Simulation summary

am-InGaZnO4, Zn atom (neighbours O at 1.94, 2.08 and 2.10 Å; H at 1.60 Å; nearest metal In at 2.88 Å; 1.6 Å from the defect) at interstitial H (charge -1; as H on metal; nearest metals Zn at 1.6 Å, In at 2.0 Å, Zn at 2.5 Å, Zn at 2.5 Å and Ga at 3.0 Å) by LAK on r²SCAN geometries (remark: such values missed their lab check; a learned potential made the glass; usually not the lowest form at this charge; the sign means little, as η is near 1) -> quadrupole coupling C_Q of ⁶⁷Zn -35.9 MHz, field-gradient asymmetry η 0.98